Calculated properties

compound & system & method & electron affinity [eV] & experimental value \\
\hline
alpha-SnO & ultrathin sheet, 3 layers & r²SCAN+rVV10 & 3.74 & SnO (P4/nmm): electron affinity = 3.8 eV (printed film about 4 nm thick, UPS) \\